Simulation summary

Calculations on BiGeScTe4 [No. 119] with PET-OMAD-S (machine-learned potential) yield a highest phonon frequency at q = 0 for the cell used in the calculation of 221.3 cm-1.
With PET-OMAD-S (machine-learned potential), we obtain for GaLiSe2 [No. 8] a highest phonon frequency at q = 0 for the cell used in the calculation of 440.8 cm-1.
With SevenNet-l3i5 (machine-learned potential), we obtain for Au8PbGe3 [P-4m2] a highest phonon frequency at q = 0 for the cell used in the calculation of 181.6 cm-1.
With PBEsol, we obtain for YSi2TaO8 [I-4] (remark: doubtful) a highest phonon frequency at q = 0 for the cell used in the calculation of 866.9 cm-1.
With PBE, we obtain for Co4GeSi3 [No. 146] a highest phonon frequency at q = 0 for the cell used in the calculation of 407.6 cm-1 and a mixing enthalpy with respect to P213 CoSi and P213 CoGe of 19.60 meV/atom.
With PET-MAD-S 1.6 (machine-learned potential), we obtain for GaN5Sc3Y [No. 63] a highest phonon frequency at q = 0 for the cell used in the calculation of 651.6 cm-1.
With PET-MAD-S 1.6 (machine-learned potential), we obtain for Ge2Pb2S2SeTe3 [No. 8] a highest phonon frequency at q = 0 for the cell used in the calculation of 330.4 cm-1.
Calculations on Cs3KTa2Cl12 [P-4m2] with PET-OMat-S (machine-learned potential) yield a highest phonon frequency at q = 0 for the cell used in the calculation of 321.3 cm-1 and a mixing enthalpy with respect to Fm-3m Cs2TaCl6 and Fm-3m K2TaCl6 of 3.004 meV/atom.